First-principles data

With B1WC, we obtain for orthorhombic CaF$_4$Mg (No. 63) a calculated band gap of 7.9 eV.